According to HSE, CoNiCuAl2 (P3m1) has a density of states within about 0.2 eV of the Fermi level of 0.353 states/eV per atom.
At the r²SCAN level, a (110) slab of HfV2P (Cmcm) (12.6-Å-thick slab) shows a density of states within about 0.2 eV of the Fermi level of 0.633 states/eV per atom.
At the r2SCAN+SOC level, Ti2Ag3 (P4/nmm) shows a density of states within about 0.2 eV of the Fermi level of 0.463 states/eV per atom, a largest spin moment on one atom of 0.611 μB and a largest orbital moment on one atom, in size of 0.004 μB.
At the r²SCAN level, the (010) surface of WSb2S (C2/m) (6.4 Å film) shows a density of states within about 0.2 eV of the Fermi level of 0.384 states/eV per atom.
According to GGA-PBEsol, a (100) slab of La2Sb (Pnma) (10.3-Å-thick slab) has a density of states within about 0.2 eV of the Fermi level of 1.380 states/eV per atom.
According to HSE, a (110) slab of IrRhNi2Al4 (P4/mmm) (10.4-Å-thick slab) has a density of states within about 0.2 eV of the Fermi level of 0.307 states/eV per atom.
At the r²SCAN level, a (10-10) slab of V2W (P-3m1) (14.7-Å-thick slab) shows a density of states within about 0.2 eV of the Fermi level of 1.225 states/eV per atom.
At the r²SCAN level, a film, in (100) orientation, of Rh4NiZn (film thickness ~13 Å, plane indexed on the ordered lattice, Co replacing the outermost Ni atoms) shows a density of states within about 0.2 eV of the Fermi level of 1.143 states/eV per atom, a spin polarisation near the Fermi level of 6.05 % and a largest spin moment on one atom of 2.229 μB.
According to GGA-PBEsol, Mn8Si (I4/mmm) has a density of states within about 0.2 eV of the Fermi level of 1.248 states/eV per atom, a shear modulus (Hill average) of 105.5 GPa, a Young's modulus (Hill average) of 282.0 GPa, an elastic constant C11 of 443.2 GPa, an elastic constant C12 of 174.7 GPa and an elastic constant C13 of 248.2 GPa.
At the r²SCAN level, a (101) slab of W5Si3-type V5Si3 (10.4-Å-thick slab) shows a density of states within about 0.2 eV of the Fermi level of 0.661 states/eV per atom.
According to HISS, a (101) slab of Zr4AlAs (P4/mcc) (6.3-Å-thick slab) has a density of states within about 0.2 eV of the Fermi level of 0.539 states/eV per atom.
At the HSE level, Sc2PdCuAl4 (Amm2) shows a density of states within about 0.2 eV of the Fermi level of 0.228 states/eV per atom.
According to HSE, a (11-20) slab of Ni2CuAl2 (R3m) (9.3-Å-thick slab) has a density of states within about 0.2 eV of the Fermi level of 0.344 states/eV per atom.
According to r²SCAN, a (101) slab of CoNi5 (P4/mmm) (11.9-Å-thick slab) has a density of states within about 0.2 eV of the Fermi level of 1.000 states/eV per atom, a spin polarisation near the Fermi level of -71.64 % and a largest spin moment on one atom of 2.061 μB.
According to r²SCAN, ordered Zr0.4Ti0.6C (Immm) has a density of states within about 0.2 eV of the Fermi level of 0.132 states/eV per atom.
At the MGGAC level, PtAg2 (P-3m1) shows a density of states within about 0.2 eV of the Fermi level of 0.350 states/eV per atom and a mean Fermi velocity of 9.287 10⁵ m/s.